| compound | case | theory | remark | base-10 logarithm of the uptake rate on W(110) relative to SiO2 at 150 °C | base-10 logarithm of the uptake rate on W(110) relative to SiO2 at 250 °C | base-10 logarithm of the uptake rate on W(110) relative to SiO2 at 350 °C |
|---|---|---|---|---|---|---|
| bare W(110) versus amorphous SiO2 with 4.1 OH per nm² | initial uptake of methoxo(methyl)bis(methylcyclopentadienyl)hafnium after the inhibitor 3-hexyne (100 Pa; a layer with a one-molecule gap in each cell wherever it stays), precursor at 10 Pa | transition-state theory on rev-vdW-DF2//r2SCAN+rVV10 (no better than guessing on published processes) | this method missed its lab check on sticking probabilities; first steps on ideal surfaces, not a film's selectivity; one patch of a glass that a learned potential made; the reference surface relaxed to a lower form; the slab has a lower form; this approach missed its lab check on selectivity; uptake on W(110) is rough | -10.0 | -8.8 | -7.5 |